Simulation summary

| crystal | symmetry | system | theory | remark | formation enthalpy [eV] |
|---|---|---|---|---|---|
| cubic Sr4TaTi3O12 | Im-3m | neutral V_O center (next to 2 Ti), 40-atom supercell, referenced to the pure elements | PBEsol | - | 6.05 |
| Sc3PdAg2 | P4/mmm | neutral Pd vacancy, 24-atom cell, from the pure elements | PBEsol | - | 2.47 |
| Ba2InO3Br | P4/nmm | neutral O vacancy (next to 1 In), 28-atom cell, from the pure elements | MACE-MPA-0+D3(BJ) (machine-learned potential) | - | 4.85 |
| monoclinic In3GaN4 | Cm | neutral Ga_i center, 32-atom supercell, referenced to the pure elements | SOGGA11 | doubtful: it includes the strain energy of another functional's geometry | 4.12 |